In4AsSb3 in Pmm2 by LAK (remark: doubtful: the gap is so narrow that the bands may be crossed or inverted) => calculated band gap 0.14 eV